Computed values

crystal	space group	system	theory	remark	result
Cu2 Hf2 Pd1 Sc1 Zn3	Amm2	-	MS-PBEl	-	electronic density of states near the Fermi level (within about 0.4 eV) 0.698 states/eV per atom
(0001)-oriented Co1 Mn3 surface	P6$_3$/mmc	slab thickness = 7.8 Å	LDA	-	electronic density of states near the Fermi level (within about 0.2 eV) 1.348 states/eV per atom
Mo4 Se10 Ta1	P1	-	r2SCAN	doubtful: it includes the strain energy of another functional's geometry	ΔE$_f$ -0.77 eV atom⁻¹
Co5 Fe1 Zr6	Cmmm	-	PET-OMat-S (machine-learned potential)	-	Hill shear modulus 50.23 GPa; Young's modulus E in the Hill approximation 133.7 GPa; Poisson's ratio (Voigt–Reuss–Hill average) 0.330; longitudinal acoustic velocity (polycrystalline average) 5.090 km s⁻¹; transverse wave speed c$_T$ in a polycrystalline solid 2.562 km s⁻¹; Debye temperature from elastic wave velocities 337.8 K
GaAl2N3	I-4m2	(100) surface, 6.3 Å film	TM	doubtful: it includes the strain energy of another functional's geometry	surface formation energy 2.36 J/m²
Na2ZnTiSSe3	Cm	-	HSE06	-	volume 24.5 Å^3/atom
BaAu12	C2/m	neutral He interstitial, 26-atom cell	r2SCAN	-	electronic density of states near the Fermi level (within about 0.4 eV) 0.226 states/eV per atom
Ba1 Cr2 O8 Zn1	R-3	-	HSE06	-	a-axis length 5.055 angstrom; cell length c 22.23 angstrom
Al1 In2 N6 Sc3	P2/m	$\mathrm{V_{N}}^{0}$ center (next to 2 In and 4 Sc), 24-atom simulation cell	HSE06	-	computed largest gap near E$_F$ 0.615 eV; computed HOMO-LUMO gap 0.000 eV
As7 B2 Ga1 In4	Imm2	$\mathrm{V_{As}}^{0}$ center (next to 4 In), 28-atom supercell, elemental reference states	HSE06	doubtful: it includes the strain energy of another functional's geometry	E$_{form}$ 2.07 eV
(110)-oriented Ca1 Ni5 Sc4 surface	P4/mmm	slab thickness = 4.5 Å	SevenNet-0 (machine-learned potential)	-	surface formation energy 0.86 J/m²
Pd6ZnIn5	C2/m	(010) surface, 20.5 Å film	r2SCAN	-	electronic density of states near the Fermi level (within about 0.2 eV) 0.354 states/eV per atom
Al4 Ba1 Se7	Pc	-	LAK	-	computed largest gap near E$_F$ 3.320 eV; computed HOMO-LUMO gap 3.320 eV
CdI2	-	sheet	PBEsol	-	E$_{vac}$ − E$_{CBM}$ 3.84 eV
Ca1 La4 Te5	I4/mmm	$\mathrm{V_{La}}^{0}$ center (site 1 of 2), 50-atom simulation cell	r2SCAN	-	electronic density of states near the Fermi level (within about 0.4 eV) 0.523 states/eV per atom
(110)-oriented Au1 Sb1 Sr2 surface	Fm-3m	slab thickness = 13.7 Å	HISS+SOC	-	IP 3.35 eV